DFT results

With PBEsol ΔSCF on r²SCAN+rVV10 geometries, we obtain for a Ru atom (in C14H16Ru; bonded to 10 C, and to Ru of the surface) of reacted Ru(EtCp)2 (split into C14H16Ru (on Ru) and 2 × H (on Ru)) on bare Ru(0001) (coverage 0.99 per nm²) (remark: its lab check passed, but had no case like this; other products may be lower; less sure for a transition metal in a compound) a BE(Ru 3d5/2) relative to the Fermi edge with single-line experimental calibration of 280.31 eV and a ruthenium 3d5/2 core-electron binding energy shift (ΔCEBE) from the same level in the substrate of 0.32 eV.